Simulation summary

| Formula | Symmetry | Theory | Result |
|---|---|---|---|
| Al₄CoCa₃O₁₀ | Pca2₁, #29 | r²SCAN+U | site moments (Co) 2.45 μB |
| Rh₂WV | P4/mmm, #123 | r2SCAN | field gradient Vzz (V) 2.30 ×10²¹ V/m²; field gradient's asymmetry (V) 0.00; quadrupole coupling size (V) 2.89 MHz; highest NQR line (V) 0.620 MHz; field gradient Vzz (Rh) 1.77 ×10²¹ V/m²; field gradient's asymmetry (Rh) 0.14 |
| In₂ZnMgF₆ | Fm-3m, #225 | r2SCAN | mean electron effective mass 0.45 electron masses |
| G-phase Co₁₆Ti₆Si₇ | - | r2SCAN | states at the Fermi level per eV per atom of its element (Ti 3d) 0.64; states at the Fermi level per eV per atom of its element (Co 3d) 0.50; states at the Fermi level per eV per atom of its element (Si 3p) 0.19 |
| Ga₆Y₂Ba | P6/mmm, #191 | r2SCAN | absorption of a small sphere in water (400 to 700 nm) 14 μm²/μm³; absorption of a small sphere in water (700 to 1350 nm) 5.3 μm²/μm³ |
| Li2PaPd5 | I4/mmm | r2SCAN | formation energy -0.6 eV per atom |
| SnZnMg₂Sr | I4mm, #107 | r2SCAN | colour CIELAB (L*) 81; colour CIELAB (a*) 2; colour CIELAB (b*) 8; colour CIELAB (C*) 9 |
| PtCoW | Imm2, #44 | r2SCAN | volume 14 Å³ per atom |